CuAl2Se4 (copper aluminum selenide) in P-42m, neutral Al vacancy (VAl), 28-atom host supercell, chemical potentials taken from the elemental phases by AM05 (remark: doubtful: it includes the strain energy of another functional's geometry) -> defect formation energy 2.9 eV
U-Pt compound UPt in Cmcm, (001) slab, film 7.9 angstroms in thickness by PBEsol+SOC -> work function 3.8 eV
Ti-Pt-In-Bi compound Ti2Pt2InBi in I-42d, (110) slab, film 8.8 angstroms in thickness by rMS-RPBEl (remark: doubtful: it includes the strain energy of another functional's geometry) -> surface energy 1.5 J/m2
RbH3O2 in Cc, P substituting for O (PO) (3-fold site), on 1 of 12 sublattice sites by HSE06 -> substitution energy 4.9 eV